[r2SCAN+D3(BJ)] ZrPtS2Se2 (space group P3m1) (remark: without LO-TO splitting): top zone-centre optical mode = 332 cm-1
[GGA-PBEsol] K2NaIrH6 (space group Fm-3m), +1.6% biaxial strain in the (110) plane (remark: without LO-TO splitting): top zone-centre optical mode = 2019 cm-1
[GGA-PBEsol] RhAsTe (space group Pca21) (remark: without LO-TO splitting): top zone-centre optical mode = 257 cm-1
[GGA-PBEsol] Cs2SnHgI6 (space group R-3) (remark: doubtful; without LO-TO splitting): top zone-centre optical mode = 115 cm-1
[HSE06] PbSb2O6 (space group C2/m), lattice parameters set to PbV2O6 values (remark: without LO-TO splitting): top zone-centre optical mode = 851 cm-1
[r²SCAN] Cd3N (space group P-6m2) (remark: without LO-TO splitting): top zone-centre optical mode = 352 cm-1
[HSE06] Sc2SiTe (space group R-3m), +2% (10-10) biaxial strain (remark: without LO-TO splitting): top zone-centre optical mode = 316 cm-1
[GGA-PBEsol] TiRu2In (space group Fm-3m) (remark: without LO-TO splitting): top zone-centre optical mode = 216 cm-1